{"formula": "Ti4AgSi4", "sg": "C2/m", "xc": "r²SCAN", "perceptual lightness L*": 75, "a*": 1, "b* coordinate in CIELAB colour space": 6, "chroma (C*_ab)": 6}
{"formula": "CaRh2Ga9", "sg": "P6/mmm", "xc": "r²SCAN", "Im ε_inter at ħω = 3 eV": 18, "Im ε_inter at ħω = 5 eV": 7.7}
{"formula": "SrPd8Cu4", "sg": "I4/mmm", "xc": "r²SCAN", "Im ε_inter at ħω = 0.5 eV": 66, "Im ε_inter at ħω = 0.75 eV": 46, "Im ε_inter at ħω = 1 eV": 33, "Im ε_inter at ħω = 1.25 eV": 27, "Im ε_inter at ħω = 1.5 eV": 23, "Im ε_inter at ħω = 2 eV": 19}
{"formula": "RbSnPSe4", "sg": "P2_1/m", "xc": "r2SCAN+rVV10", "cell volume per atom [A^3/atom]": 29.2}
{"formula": "Hf2Ni3Al9", "sg": "C2/c", "xc": "r²SCAN", "ρλ along the worst axis [×10⁻¹⁶ Ω m²]": 41.6}
{"formula": "Y2ZnGa5", "sg": "I4mm", "xc": "r²SCAN", "Zn–Ga nearest-neighbor distance [Å]": 2.79, "nearest-neighbour spacing d(Ga–Ga) [Å]": 2.80, "Y–Ga nearest-neighbor distance [Å]": 2.99}
{"formula": "Ba2Pd6GeTe", "sg": "C2/m", "xc": "r²SCAN", "Im ε_inter at ħω = 3 eV": 9.5, "Im ε_inter at ħω = 5 eV": 4.7}
{"formula": "C30H28Cu2N6O12", "sg": "P-1", "xc": "r2SCAN+rVV10", "average spin moment per Cu atom including induced moments [μB]": 1}
{"formula": "CuAuTe4", "sg": "P2/c", "xc": "r2SCAN+rVV10", "Cu 3d partial density of states at the Fermi level per eV per Cu atom": 0.043, "Au 5d partial density of states at the Fermi level per eV per Au atom": 0.032, "Te 5s partial density of states at the Fermi level per eV per Te atom": 0.004, "Te 5p partial density of states at the Fermi level per eV per Te atom": 0.081}
{"formula": "GeV2Br6", "sg": "C2/m", "xc": "HSE", "theoretical VBM–CBM gap [eV]": 3.32}
{"formula": "Li4MnH6", "sg": "Im-3m", "xc": "r²SCAN", "theoretical VBM–CBM gap [eV]": 0.89}
{"formula": "C20H30N4O10", "sg": "P-1", "xc": "r2SCAN+rVV10 shifted to the HSE06 gap", "static index of refraction (electronic only)": 1.66, "ε_∞": 2.76, "n(589 nm)": 1.69, "long-wavelength refractive-index anisotropy": 0.248, "birefringence Δn at 589 nm": 0.284, "constringence": 30}